Calculated properties

Calculations on Ag₂ZnSiO₄ (I4̄2m) with DFT (PBEsol) yield a lowest zone-center optical phonon frequency (negative if imaginary) of -26.77 1/cm.

Calculations on LaPbSbO6 (P312) (at 5 GPa) with DFT (PBEsol) yield a lowest zone-center optical phonon frequency (negative if imaginary) of 76.43 1/cm, a one-third of the trace of the high-frequency dielectric tensor of 4.445, a zero-frequency electronic refractive index (directional average) of 2.108 and a birefringence (n_e − n_o) of -0.149.